DFT-r2SCAN predicts that the (100) surface of BaSc2As2 (space group I4/mmm) (6.6 Å film) has a vacuum work function of 3.4 eV. r²SCAN+SOC predicts that rhombohedral Ti3MoC3N(11-20) (space group R3m) (7.6-Å-thick slab) has a vacuum work function of 3.7 eV. HSEsol gives the (10-10) surface of Zr6Ga2Al (space group P-62m) (13.0 Å film) a vacuum work function of 3.7 eV. DFT-HSE06 gives a (0001) film of Fe2Co2Ge (~12 Å thick, indexed on the ordered crystal's axes, outermost Fe replaced by Ni) (remark: doubtful) a vacuum work function of 4.1 eV. DFT-HSE06 gives hexagonal PtCu3(0001) (space group P6_3/mmc) (6.3-Å-thick slab) (remark: doubtful) a vacuum work function of 5.0 eV. DFT-r2SCAN gives rhombohedral Ti2Nb2C3N(11-20) (space group R-3m) (7.7-Å-thick slab) a vacuum work function of 3.6 eV. DFT-r2SCAN gives a (100) film of Hf3Al2 (~11 Å thick, outermost Al replaced by Sn) a vacuum work function of 4.0 eV. DFT-HSE06 gives tetragonal Ti5In4Al(101) (space group P4/mmm) (8.7-Å-thick slab) a vacuum work function of 3.6 eV.